Simulation summary

Calculations on the surface step Ir(acac)3* + O* → Ir(acac)2* + CH<sub>3</sub>C(O)<sub>2</sub>CHC(CH<sub>3</sub>)O* on the iridium (100) surface (acac: acetylacetonate) with harmonic transition-state theory on rev-vdW-DF2 (remark: this method missed its lab check on barriers; the saddle is only one stage's, and another may be higher; DFT didn't follow the whole path) yield a log10 of the forward rate constant in s⁻¹ (200 °C, per site at unit coverages) of -2.8, a log10 of the forward rate constant in s⁻¹ (300 °C, per site at unit coverages) of 0.1, a log10 of the forward rate constant in s⁻¹ (400 °C, per site at unit coverages) of 2.1 and a log10 of the backward rate constant in s⁻¹ (300 °C, per site at unit coverages) of -16.6.